Calculated properties

Task: estimate the r2SCAN+rVV10 result for a nitrogen adatom on rhenium (0001).
Answer: d_min(adatom–Re) at the saddle point of the lowest-energy hopping path 1.88 Å, adatom z coordinate at the saddle point of the easiest hop, with the clean surface's topmost atom at z = 0 1.21 Å, Bader partial charge at the lowest-barrier hop's transition state -1.12 e and magnitude of the adatom's Hirshfeld spin moment at the transition state of the lowest-barrier hop 0.00 μB